DFT results

tetragonal HfN (I4/mmm), biaxially strained by +0.75% in the (001) plane by PBE -> electronic density of states near the Fermi level (within about 0.4 eV) 0.307 states/eV per atom